We ran harmonic transition-state theory on optB88-vdW//rev-vdW-DF2 on the breakup of surface-bound SiI₃ into surface-bound SiI₂ and I fragments on (021)-oriented, Si-terminated C49 TiSi₂ (crystal axes chosen so that a < c < b) (remark: the same calculation in rev-vdW-DF2 missed its lab check on barriers; an adsorbate has partly split; the surface itself rearranges; DFT didn't follow the whole path; the saddle is mainly another motion than the bond's breaking) and found that its log10 of the site-normalized backward rate constant in s⁻¹ at unit coverages, 300 °C is 6.5. When free-standing wz-GaN(112̄0) (bulk space group P6_3mc, thickness of 10 cation layers) (after adsorption of 3 H₂O per 29 Å² on each of the two surfaces) is calculated with r²SCAN+rVV10 (remark: not checked against measurements; some molecules are loosely bound and turn easily; sensitive to the arrangement of H), the CN_eff (cation layer 1 from the higher-E_vac side) is 3.9, the CN_eff (cation layer 2 from the higher-E_vac side) is 4.0, the CN_eff (cation layer 3 from the higher-E_vac side) is 4.0, the CN_eff (cation layer 4 from the higher-E_vac side) is 4.0, the CN_eff (cation layer 5 from the higher-E_vac side) is 4.0 and the CN_eff (cation layer 6 from the higher-E_vac side) is 4.0.